According to RPA on RPBE's orbitals, for r2SCAN's lowest face, tetragonal BaO2 (I4/mmm, #139) has a surface energy by the RPA of 0.41 J/m².

At the r2SCAN level, L12 ScIr3 (Pm-3m) shows an energy of formation of -0.66 eV per atom.

According to HSE06, π-SnS has a calculated least direct gap of 1.98 eV. Measurements on SnS (cubic, P213) find an optical gap of 1.74 eV (film, direct, chemical bath deposited).

According to r2SCAN, AgZnSiO2(BO3) (P65, #170) has a volume of 17.1 Å³ per atom.

At the G₀W₀@r2SCAN (with r2SCAN's spin-orbit coupling added) level, K3TlTiO2F4 (Cm) shows a calculated least direct gap by G0W0 with spin-orbit coupling of 5.26 eV and a calculated excess of the least direct gap over the band gap by G0W0 with spin-orbit coupling of 1.01 eV.

According to r2SCAN, HfNiSi (Pnma, #62) has a shear modulus of 115 GPa and a Young's modulus of 285 GPa.

According to r2SCAN, Sc8ThGe2S8 (C2, #5) has a net moment of 0.00 μB per atom.

According to r2SCAN+rVV10, Rb2BaMo2O8 (R-3m) has a density of 4.54 g/cm³, an energy above competing phases of -10 meV/atom and a cohesive energy of 5.51 eV/atom.

At the HSE06 level, Tl2(CN2)3 (R-3c, #167) shows a calculated least direct gap of 2.24 eV, a calculated band gap with spin-orbit coupling of 2.23 eV, a density of 5.14 g/cm³ and an energy above competing phases of 514 meV/atom.

According to G₀W₀@r2SCAN, B1 BaTe (atoms: as cut) has a calculated band gap by G0W0 of 3.02 eV.

At the r2SCAN level, the (010) surface of SO2 (Aea2) shows a surface energy of 0.09 J/m².

At the r2SCAN level, Ta3Al2C (P4132, #213) shows a shear modulus of 134 GPa and a Young's modulus of 334 GPa.

At the r2SCAN level, TiHg2 (P63/mmc, #194) (spin polarisation off) shows a volume of 20.1 Å³ per atom.

At the r2SCAN level, W3B2C2 (P63/mmc, #194) shows an energy of formation of -0.26 eV per atom.

According to r2SCAN, a CuZn2Al(011) slab (Pmm2, #25) has a surface energy of 0.80 J/m².

At the r2SCAN level, interstitial He in CuTa2O6 (P1) (remark: in a cell of 18 atoms) shows a binding energy of one added He atom of -0.37 eV and a volume that one added He atom takes up of 3.8 Å³.

According to PBEsol, Zr7RhInSn (P4/mmm, #123) has a bulk modulus of 115 GPa.

According to r2SCAN+rVV10, ScO(OH) (R3m, #160) (spin polarisation off) has a calculated band gap of 5.30 eV.

According to r2SCAN, V4C2H (P-3m1, #164) has a volume of 9.5 Å³ per atom.

According to r2SCAN, L21 Co2VAl has an energy of formation of -0.44 eV per atom.

According to the study of a defect (r2SCAN, against HSE06's band edges), interstitial hydrogen in orthorhombic CaHfO3 has a defect's formation energy in mid-gap, under the growth that favours it of 1.13 eV.

At the r2SCAN level, Ag4ScSn3Te8 (R-3m, #166) shows an energy of formation of -0.35 eV per atom.

According to r2SCAN, Ba2CeThO6 (P21/c, #14) has a bulk modulus of 118 GPa.

According to HSE06, K8W3S7 (R-3, #148) has a calculated least direct gap of 0.87 eV and a calculated band gap with spin-orbit coupling of 0.74 eV.

According to r2SCAN, Sc2TaN2 (P4/nmm) has a volume of 13.1 Å³ per atom.

According to r2SCAN, Ba2Gd2Co6B6Br (Amm2) (remark: the magnetic order is undecided) has a net moment of 0.83 μB per atom.

At the r2SCAN+rVV10 level, Al2TeO6 (P42/mnm) shows a volume of 9.6 Å³ per atom.

According to r2SCAN, ZrFeSi (Pnma, #62) has a net moment of 0.67 μB per atom.

According to r2SCAN+rVV10, Sr4PtBO3N (P4/nmm, #129) has a shear modulus of 63 GPa and a Young's modulus of 159 GPa.

At the PBEsol level, ordered UGe0.5Si2.5 (I4/mmm, #139) shows a volume of 16.2 Å³ per atom.

According to r2SCAN, the (103) surface of LaAuAl3 (I4mm) has a surface energy of 1.37 J/m².

According to r2SCAN+rVV10, SrGe3 (R-3m) has a net moment of 0.00 μB per atom.